Computed values

With rVV10, we obtain for HfSn2S4Se2 (Cm) (+2.4% biaxial strain in the (001) plane, other dimensions held) a lowest zone-center optical phonon frequency (negative if imaginary) of 41.12 cm⁻¹.

With GGA-PBEsol, we obtain for wurtz-stannite Cu2CdSiSe4 (+1% uniaxial strain along [010]) a lowest zone-center optical phonon frequency (negative if imaginary) of 39.33 cm⁻¹.

With PET-OMat-S (machine-learned potential), we obtain for SrPdNi4 (P-6m2) a lowest zone-center optical phonon frequency (negative if imaginary) of 79.52 cm⁻¹.

With HSE, we obtain for In4N2PAs (I-42m) a lowest zone-center optical phonon frequency (negative if imaginary) of 83.66 cm⁻¹.

With GGA-PBEsol, we obtain for AuSn (P6/mmm) a lowest zone-center optical phonon frequency (negative if imaginary) of -40.15 cm⁻¹.

Calculations on zinc blende BeS (-1.5% biaxial strain in the (111) plane) with r²SCAN yield a lowest zone-center optical phonon frequency (negative if imaginary) of 564.0 cm⁻¹, a directionally averaged lattice thermal conductivity κ_L at room temperature of 171.0 W m⁻¹ K⁻¹, a κ_L perpendicular to c at room temperature of 172.3 W m⁻¹ K⁻¹, a κ_L along the c axis at room temperature of 168.4 W m⁻¹ K⁻¹ and an average κ_L at room temperature (isotopically pure) of 187.7 W m⁻¹ K⁻¹.

With r²SCAN, we obtain for Ga2AlAsP4 (Amm2) a lowest zone-center optical phonon frequency (negative if imaginary) of 65.22 cm⁻¹.

With MACE-MPA-0+D3(BJ) (machine-learned potential), we obtain for Ba2LaBiO6 (Fm-3m) a lowest zone-center optical phonon frequency (negative if imaginary) of -143.3 cm⁻¹.